Simulation summary

ScRhZn2 (I4/mmm) / DFT-r2SCAN / zinc electric field gradient (V$_{zz}$) -4.45 ×10²¹ V/m² / η$_{Q}$(Zn) 0.00 / Zn quadrupolar coupling magnitude 13.1 MHz / highest-frequency Zn NQR line 3.94 MHz
Cs$_{2}$O$_{7}$P$_{2}$Yb (Cm, No. 8) / DFT-HSE06 / theoretical smallest valence-to-conduction band separation at the same k-point 2.33 eV / theoretical band gap with SOC 1.72 eV / theoretical smallest direct gap including spin–orbit coupling (SOC) 1.72 eV
Ir$_{3}$La$_{4}$ (I$\bar{4}$3d, No. 220) / DFT-r2SCAN / interband imaginary permittivity ε″ at 0.5 eV 49 / interband imaginary permittivity ε″ at 0.75 eV 32 / interband imaginary permittivity ε″ at 1 eV 29 / interband imaginary permittivity ε″ at 1.25 eV 29 / interband imaginary permittivity ε″ at 1.5 eV 25 / interband imaginary permittivity ε″ at 2 eV 20
Na2PuTiSe4 (P2/m) / DFT-r2SCAN / occupation n_6d per Pu atom 2.2 / occupation n_5f per Pu atom 5.3 / DOS-weighted average of E − E$_{F}$ over occupied Pu 5f states -1.40 eV / occupation n_3d per Ti atom 2.6 / DOS-weighted average of E − E$_{F}$ over occupied Ti 3d states -2.01 eV / occupation n_4p per Se atom 4.7
InAlS2 (C2/m) / r²SCAN+rVV10 / pressure coefficient of the band gap dE_g/dP -225 meV/GPa / theoretical hydrostatic deformation potential of the gap (dE_g/dlnV) 4.66 eV / theoretical change in the smallest direct energy gap per unit volumetric strain 5.93 eV / inverse volume compressibility 20.7 GPa
AuHf$_{2}$Pt$_{3}$ (P4mm, No. 99) / DFT-r2SCAN / worst-axis resistivity scaling figure of merit ρ$_{0}$ × λ 25.5 ×10⁻¹⁶ Ω m²
K$_{4}$NbO$_{12}$U$_{3}$ (Im$\bar{3}$m, No. 229) / r²SCAN+U / magnetic moment per atom 0.00 μB per atom
F$_{8}$H$_{2}$LiPd (P$\bar{1}$, No. 2) / r²SCAN+rVV10 / saturation magnetisation μ_0M_s 0.091 T
O$_{5}$V$_{2}$ (C2/m, No. 12) / DFT-r2SCAN / elastic constant C$_{46}$ 0.1 GPa
ErTaO₄ (C2/c) / DFT-r2SCAN / shear modulus G 80.7 GPa / Young's modulus 209 GPa / Poisson ratio 0.30 / crystallographic density D$_{x}$ 9.54 g cm⁻³ / inverse volume compressibility 171 GPa / A$_{U}$ 0.35
Ba$_{2}$LaMoO$_{6}$ (C2/m, No. 12) / r²SCAN+U shifted to the HSE06 gap / theoretical absorption threshold measured from the band-gap energy 1.71 eV / direct optical absorption onset E$_{onset}$ at 10 μm⁻¹ 3.16 eV / absorption coefficient at 589 nm from direct transitions 0.21 per μm / photovoltaic efficiency limit of a 0.5 μm film from direct optical transitions 5.6 %
Ga$_{41}$V$_{8}$ (R$\bar{3}$, No. 148) / DFT-r2SCAN / minimum vanadium–gallium bond distance d$_{min}$ 2.50 angstrom / Ga–Ga nearest-neighbor distance 2.69 angstrom